Simulation summary

## scandium chromium nitride ScCrN₂ (Fmmm)
hybrid DFT (HSE06) results
computed lowest direct bandgap: 2.66 eV

## NaCaVF5 (Cc)
r²SCAN+U results
computed E_g: 2.4 eV

## lanthanum iridium lead hydride LaIrPbH₂ (P6₃/mmc)
DFT (r2SCAN) results
formation energy from the elements: -0.6 eV atom⁻¹

## MgTi2CN2 (P-3m1)
r²SCAN+rVV10 results
net spin moment: 0.0 μB/atom

## NaVTeO6 (Ima2)
hybrid DFT (HSE06) results
computed lowest direct bandgap: 3.46 eV

## RbSbS₂ (R3̄m)
DFT (r2SCAN) results
net spin moment: 0.0 μB/atom

## KMn2SbSe (I4mm)
r²SCAN+rVV10 results
largest altermagnetic splitting between spin-up and spin-down bands: 0.62 eV
average altermagnetic spin splitting: 0.267 eV
energy by which the lowest altermagnetic ordering is favored over its best non-AM competitor: 3.3 meV per magnetic atom

## α-beryllium sulfate
DFT-PBE results
computed lowest direct bandgap: 7.01 eV

## thallium(I) oxide (P4̄m2)
rev-vdW-DF2 results
net spin moment: 0.0 μB/atom

## Li4GeO3(O2) (Pm)
DFT (r2SCAN) results
density: 3.57 g/cm^3
ΔE vs. competing phases: 114 meV per atom
cohesive energy: 4.26 eV atom⁻¹

## strontium yttrium tantalate (P2₁/c)
DFT-PBEsol results
net spin moment: 0.0 μB/atom

## rubidium manganese osmium hydride Rb₂MnOsH₆ (P3̄m1)
DFT (r2SCAN) results
magnetic polarization (J = μ_0M) from r2SCAN: 0.00 T